Computed values

CsNpCuS₃ (Cmcm) | r2SCAN | maximum local spin moment: 3.167 μB
MnFe₄Al₃ (P4/mmm), +2% [001] uniaxial strain | PBEsol | maximum local spin moment: 1.792 μB | uniaxial tensile stress (negative in compression): 4.248 GPa
TiCr2NbO8 (C222), at 6 GPa | HSE06 | maximum local spin moment: 2.512 μB
Cu₂ZnO₄ (Fd3̄m) | HSE06 | maximum local spin moment: 1.009 μB
Sr₂Fe₂OSe₂F₂ (I4/mmm), spins antiparallel between neighbouring (101) planes | HSE06 | maximum local spin moment: 3.538 μB